Within MACE-MPA-0 (machine-learned potential), Bi3 S8 Sb1 (space group Cm, #8) (remark: doubtful: it includes the strain energy of another functional's geometry) is found to have an energy of mixing from BiS2 and SbS2 in the C2/m structure of 3.786 meV/atom.